Simulation summary

At the PBE level, the zinc germanium dinitride (11-20) surface in R3m (d_slab = 9.6 Å) shows an electron affinity of 4.94 eV.